MgBeSi2As4 in I-4 by PBEsol (remark: without LO-TO splitting) → maximum zone-center phonon frequency (no LO-TO splitting) 479 cm^-1